First-principles data

Task: estimate the DFT (PBE) result for the Ga1 P1 S1 Zn1 (11$\bar{2}$0) surface (space group R3m, No. 160) (3.8 Å thin film).
Answer: electron affinity 3.30 eV